Calculated properties

At the r2SCAN level, Mn substituting for Cu at the unstable stacking fault for 1/2[1-10] slip on (110) in Cu (Fm-3m, #225) shows a Bader charge on Mn at the site closest to the fault plane of 0.71 e, a dNN(Mn), site closest to fault plane of 2.38 angstrom, a net atomic charge of Mn from Bader analysis, far from the fault of 0.70 e, a distance between Mn and its closest neighboring atom, far from the fault of 2.558 angstrom and a defect relaxation volume away from the fault, in the bulk-like region of 3.4 Å3.